compound, symmetry, case, method, remark, electron affinity [eV], experiment
CuO3Y, Pbcm, "(010) facet, 18.2 Å thick", SCAN+rVV10, -, 4.9, -
F4O2Rb2Te, I4/m, "(101) facet, 5.1 Å thick", r2SCAN+D4, -, 2.2, -
AlGeP, P3m1, "(11-20) facet, 9.8 Å thick", SCAN, -, 4.7, -
O3OsTl, R-3, "(11-20) facet, 10.7 Å thick", DFT-HSE06, -, 4.2, -
Br3FeTl, Pnma, "(010) facet, 7.6 Å thick", DFT-PBEsol, -, 4.4, -
Fr2HgF2Cl2, I4/mmm, "(001) surface, 8.0 Å film", r2SCAN+D3(BJ)-ATM, -, 2.8, -
CdCl2-type nickel(IV) oxide, -, "atomically thin sheet, 2-layer stack", TASK, -, 6.9, -
InGaSb2, Pmn21, "(100) surface, 11.1 Å film", DFT-PBEsol, -, 4.0, -
Li2Se2Sr, P-3m1, "(11-20) facet, 10.7 Å thick", DFT (LDA), -, 2.5, -
MgZn3Te4, -, "(11-20) film, about 11 Å thick", DFT-HSE06, -, 2.9, -
copper indium disulfide, Pnma, "(100) facet, 12.8 Å thick", DFT-HSE06, -, 4.6, "CuInS2 (chalcopyrite, I-42d): electron affinity = 4.04 eV"
ZnWO4, -, "(001) film, about 8 Å thick ({101} on the underlying tetragonal axes), with Se for the outermost O", DFT-r2SCAN, -, 5.8, -
H2HfTe, R3m, "(11-20) facet, 7.1 Å thick", DFT-PBEsol, -, 3.9, -
Ba5SSe4, Immm, "(100) surface, 9.2 Å film", DFT-PBEsol, -, 2.1, -
CsS3Sn, -, "(110)-cut slab, film thickness ~7 Å", DFT (LDA), -, 3.4, -
tetragonal double perovskite AgAuCl6Cs2, -, "(100) facet, 14.4 Å thick", vdW-DF3-opt2, -, 5.2, -
ordered AgCl0.5Br0.5, Fmm2, "(010) facet, 11.8 Å thick", DFT-HSE06, -, 3.9, -
LaAgOSe, P4/nmm, "(100) surface, 10.2 Å film", DFT (LDA), -, 3.2, -
γ-TeO2, P212121, "(100) surface, 10.7 Å film", r2SCAN+D4, -, 3.6, -
Pb6Se5Te, P-3m1, "(10-10) facet, 3.8 Å thick", rSCAN, -, 3.7, -
Br4Cl2SeTl2, I4/m, "(101) facet, 17.4 Å thick", DFT-r2SCAN, -, 4.7, -
CsLa2O4Rb, P-6m2, "(11-20) facet, 3.7 Å thick", HSEsol, -, 0.8, -
ordered WSe1.5Te0.5, -, "S_Se (site 1 of 3) in a sheet, 16.7% S-doped", DFT-HSE06, doubtful, 5.2, -
InGa2Sb3, Cmc21, "(110) surface, 4.3 Å film", DFT-HSE06, -, 3.5, -